{"compound": "monoclinic HfO2", "space_group": "P21/c, no. 14", "system": "(C_O + V_O) complex, 4-fold Hf-coordinated O site (mean distance 2.20 Å) and 3-fold Hf-coordinated O site (mean distance 2.08 Å), total magnetic moment 0 μB for q = +2 and 1 μB for q = +1, metastable configuration for q = +2", "method": "HISS + one-dimensional multiphonon theory with HSE06 coupling", "remark": "one charge is never the lowest (negative U); a lower electronic state was found; the carrier changes its orbital on the way; one vibration describes it poorly; from an extrapolated curve; near or past the s-wave limit, so it only shows fast capture; such values missed their lab check badly, and real capture can be far faster", "direct NMP electron capture cross section, 300 K, charge state +2 [cm²]": 2.1e-13}
{"compound": "ordered Hf0.5Zr0.5O2", "space_group": "Pc, no. 7", "system": "(W_Hf + H_i) complex, M_tot = 1 μ_B at q = +2, M_tot = 2 μ_B at q = +1, metastable state at q = +1", "method": "DD-r2SCAN + one-dimensional multiphonon theory with HSE06 coupling", "remark": "the pair isn't bound at some charges; other routes probably dominate; such values missed their lab check badly, and real capture can be far faster", "direct NMP electron capture cross section, 300 K, charge state +2 [cm²]": 1.6e-21}
{"compound": "4H-SiC", "system": "(As_Si + P_C) complex, C_h–Si_k site pair, total magnetization 1 μ_B (q = +1) and 0 μ_B (q = 0)", "method": "r2SCAN + one-dimensional multiphonon theory with HSE06 coupling", "remark": "one charge is never the lowest (negative U); the same atoms are lower as another defect; from an extrapolated curve; near or past the s-wave limit, so it only shows fast capture; such values missed their lab check badly, and real capture can be far faster", "direct NMP electron capture cross section, 300 K, charge state +1 [cm²]": 2.8e-13}
{"compound": "β-Ga2O3", "space_group": "C2/m", "system": "Fe on Ga's site next to interstitial H, on the Ga site with 6 O neighbours at a mean 2.00 Å, net spin 4 μB at charge +2 and 5 μB at charge +1", "method": "r2SCAN + one-dimensional multiphonon theory with HSE06 coupling", "remark": "the pair isn't bound at some charges; the host also self-traps holes; from an extrapolated curve; the repulsion is overstated; such values missed their lab check badly, and real capture can be far faster", "hole capture cross section by direct multiphonon emission at room temperature for the defect in charge state +1 [cm²]": 1.5e-22}
{"compound": "alpha-GaN", "system": "(F_N + Sc_Ga) complex, total magnetic moment 0 μB for q = +2 and 1 μB for q = +1", "method": "r2SCAN + one-dimensional multiphonon theory with HSE06 coupling", "remark": "one charge is never the lowest (negative U); one vibration describes it poorly; such values missed their lab check badly, and real capture can be far faster", "hole capture cross section by direct multiphonon emission at room temperature for the defect in charge state +1 [cm²]": 1.4e-19}
{"compound": "bixbyite In2O3", "space_group": "Ia-3", "system": "Au on In's site, on the In site with 6 O neighbours at a mean 2.19 Å, net spin 1 μB at charge +1 and 0 μB at charge 0, in a metastable form at charge +1", "method": "DD-r2SCAN + one-dimensional multiphonon theory with HSE06 coupling", "remark": "one charge is never the lowest (negative U); other routes probably dominate; such values missed their lab check badly, and real capture can be far faster", "direct NMP electron capture cross section, 300 K, charge state +1 [cm²]": 1.8e-16}
{"compound": "wurtzite AlN", "system": "(Si_Al + V_N) complex, M_tot = 1 μ_B at q = -1, M_tot = 0 μ_B at q = -2, metastable state at q = -1", "method": "r2SCAN + one-dimensional multiphonon theory with HSE06 coupling", "remark": "one charge is never the lowest (negative U); such values missed their lab check badly, and real capture can be far faster", "direct NMP electron capture cross section, 300 K, charge state -1 [cm²]": 2.8e-18}